Crystal, Space group, System, Theory, Result
CuLa2KS4, "Cmcm, No. 63", -, r²SCAN, density 4.09 g cm⁻³; formation energy with respect to competing phases -1 meV atom⁻¹; cohesive energy Ec 5.00 eV per atom
BaPt3Be2, P6/mmm, -, r²SCAN, density 12.58 g cm⁻³; formation energy with respect to competing phases 3 meV atom⁻¹; cohesive energy Ec 5.25 eV per atom; total density of states (TDOS) at EF 0.31 per eV per atom
Y2BiO2, I4/mmm, -, r²SCAN, optical transmission window width above the lowest-energy plasmon 0.40 eV; energy width of the hyperbolic regime 1.96 eV; C*ab 47; CIELAB lightness 69; a* 28; color coordinate b* 38
PdAsS, P213, -, r²SCAN, formation enthalpy -0.4 eV per atom
Na2GeBr4, "Fmm2, No. 42", -, r2SCAN+rVV10, density 3.61 g cm⁻³; formation energy with respect to competing phases 10 meV atom⁻¹; cohesive energy Ec 3.01 eV per atom
ThLi2Sb2, "P-3m1, No. 164", "temperature: 300, grain: 50", "Boltzmann equation in PET-MAD, on a structure that the potential relaxed and DFT didn't", "MLIP-BTE fraction of phonon thermal conductivity arising from intermode tunneling at 300 K 1 %; four-phonon scattering fraction for heat-carrying phonons at 300 K (BTE, MLIP) 15 %; phonon mean free path at 50% cumulative lattice thermal conductivity at 300 K (BTE, machine-learning potential) 59.6 nm; mean LTC in 50 nm grains at 300 K from Boltzmann transport calculations using a machine-learned force field 2.51 W m-1 K-1"
HfYO2N, "R3m, No. 160", -, HSE, theoretical lowest direct bandgap 3.80 eV
Li4Au2InSn, I-42d, -, r²SCAN, density 8.00 g cm⁻³; formation energy with respect to competing phases 0 meV atom⁻¹; cohesive energy Ec 2.89 eV per atom; total density of states (TDOS) at EF 0.27 per eV per atom
CsSbI4, Cmcm, -, r²SCAN, electron band mass 0.14 mₑ
GaCd2CuTe4, "I-42m, No. 121", -, r2SCAN+rVV10, average volume per atom 31 Å³/atom
MoZr6Sb2, "P-62m, No. 189", -, r²SCAN, density 7.43 g cm⁻³; formation energy with respect to competing phases 34 meV atom⁻¹; cohesive energy Ec 5.48 eV per atom; total density of states (TDOS) at EF 0.62 per eV per atom
ZnCsAs, "P63/mmc, No. 194", -, r2SCAN+rVV10, theoretical lowest direct bandgap 0.80 eV